{"compound": "Si(100)-2×1 slab with the dangling bond of every dimer atom saturated by one H", "system": "reaction Si-H* + Ge(OEt)4 → Si-Ge(OEt)3* + EtOH (ligand exchange on a hydrogen-ended surface), computational cell spanning 1.18 nm^2", "method": "r2SCAN+rVV10", "ZPE contribution to the adsorption energy of the intact reactant [eV]": 0.00, "vibrational zero-point energy of the separated products relative to the separated reactants [eV]": 0.07}
{"compound": "α-cristobalite SiO2(101) at a hydroxyl coverage of 4.9 nm⁻² (one OH per silanol Si)", "system": "reaction O-Al(iBu)2* + H → O-Al(iBu)* + isobutane (ligand's removal by a hydrogen atom; following O-H* + Al(iBu)3 → O-Al(iBu)2* + isobutane; the grafted Al is bonded to one O and one OH of the surface), computational cell spanning 1.63 nm^2", "method": "r2SCAN+rVV10", "remark": "no other adsorption site was searched", "ZPE contribution to the adsorption energy of the intact reactant [eV]": 0.01}